DFT results

| Compound | System | Method | Average outward movement of the atoms coordinating the defect site [angstrom] | Maximum host-atom displacement [angstrom] |
|---|---|---|---|---|
| T2-MgAl2C2 | point defect V_Al (q = 0), 30-atom cell | DFT-PBEsol | 0.130 | 0.227 |